compound	symmetry	case	functional	remark	result
Ti3Ir2In3	P-62m	Sc substituting for Ti, 1 in 9	r2SCAN	-	density of states within about 0.4 eV of the Fermi level 0.419 states/eV per atom
AsLa$_2$Se	Pmmn, No. 59	-	r2SCAN	-	density of states within about 0.4 eV of the Fermi level 0.393 states/eV per atom
Sc5Hf3N8	R-3m	F substituting for N (next to 2 Hf and 4 Sc), 1 in 16	r2SCAN+D3(BJ)-ATM	-	density of states within about 0.4 eV of the Fermi level 0.236 states/eV per atom
ordered Hf$_{0.5}$Zr$_{1.5}$N	Cmmm, No. 65	Mo-for-Hf substitution, site fraction 1/4	GAM	-	density of states within about 0.4 eV of the Fermi level 0.461 states/eV per atom
Ir$_2$Nb$_3$Ti$_3$	Pmm2, No. 25	-	optB88-vdW	-	density of states within about 0.4 eV of the Fermi level 0.916 states/eV per atom
HfZr5NbN7	R3m	neutral Hf-on-Zr antisite (site 4 of 5), 42-atom cell	r2SCAN	-	density of states within about 0.4 eV of the Fermi level 0.328 states/eV per atom
B1 columbium carbide	-	-	WC	-	density of states within about 0.4 eV of the Fermi level 0.373 states/eV per atom
ordered NbWS$_{2.5}$Te$_{1.5}$	P3m1, No. 156	-	rVV10	-	density of states within about 0.4 eV of the Fermi level 0.511 states/eV per atom
Al$_5$CuTi$_4$	P3m1, No. 156	neutral Ti vacancy defect (site 4 of 4), 40-atom supercell	r2SCAN	-	density of states within about 0.4 eV of the Fermi level 0.679 states/eV per atom
AgS$_2$	Pa-3, No. 205	-	HISS+SOC	-	density of states within about 0.4 eV of the Fermi level 0.394 states/eV per atom
Nb3S4	P63/m	P substituting for S (6-fold site), 1 in 16	BEEF-vdW	-	density of states within about 0.4 eV of the Fermi level 0.430 states/eV per atom
CaGa$_2$Rh$_3$	P6/mmm, No. 191	Zn-for-Ga substitution, site fraction 1/12	r2SCAN	-	density of states within about 0.4 eV of the Fermi level 0.546 states/eV per atom
Bi4As3	R-3m	Sb substituting for Bi (3-fold site), 1 in 16	r2SCAN	doubtful: the cells may differ in a second way, such as a distortion that only some of them made, so their differences needn't come from the stated change	density of states within about 0.4 eV of the Fermi level 0.399 states/eV per atom
Co$_5$Fe$_{11}$	P4/mmm, No. 123	neutral Fe vacancy defect (site 1 of 4), 32-atom supercell	PBEsol	-	density of states within about 0.4 eV of the Fermi level 0.671 states/eV per atom; spin polarisation near the Fermi level -14.15 %; net spin moment of the cell 70.72 μB; largest spin moment on one atom 2.736 μB
AuRh$_3$Y$_4$	P4/mmm, No. 123	neutral Y vacancy defect (8-fold site), 32-atom supercell	HSE06	-	density of states within about 0.4 eV of the Fermi level 0.440 states/eV per atom
Nb$_2$PtS$_8$Ti	P3m1, No. 156	Hf-for-Nb substitution (site 2 of 2), site fraction 1/8	HSE06+D3(BJ)	-	density of states within about 0.4 eV of the Fermi level 0.243 states/eV per atom
Al$_2$LaSc	Fm-3m, No. 225	-	HSE12s	-	density of states within about 0.4 eV of the Fermi level 0.369 states/eV per atom
NbRh2Pd	P4/mmm	Au substituting for Pd, 1 in 8	HSE06	-	density of states within about 0.4 eV of the Fermi level 0.482 states/eV per atom
Ge$_3$Ta$_2$Ti$_3$	P6$_3$/mcm, No. 193	neutral Ge vacancy defect, 32-atom supercell	LAK	-	density of states within about 0.4 eV of the Fermi level 0.630 states/eV per atom
AlRh$_6$V	P4/mmm, No. 123	Cu-for-Rh substitution (site 2 of 2), site fraction 1/24	HSE06	-	density of states within about 0.4 eV of the Fermi level 0.488 states/eV per atom
GdOs$_2$Si$_2$	I4/mmm, No. 139	-	LDA+U	-	density of states within about 0.4 eV of the Fermi level 0.559 states/eV per atom; spin polarisation near the Fermi level -3.28 %; largest spin moment on one atom 6.915 μB
Al$_5$Ba$_4$CaSn	P-6m2, No. 187	neutral Ba vacancy defect (14-fold site), 33-atom supercell	r2SCAN+SOC	-	density of states within about 0.4 eV of the Fermi level 0.426 states/eV per atom
Ca$_3$Ir$_2$Si$_4$	C2/m, No. 12	Sr-for-Ca substitution (8-fold site), site fraction 1/9	HSE06	-	density of states within about 0.4 eV of the Fermi level 0.329 states/eV per atom
Cu$_9$Pd$_2$Rh	P4/mmm, No. 123	-	SG4	-	density of states within about 0.4 eV of the Fermi level 0.609 states/eV per atom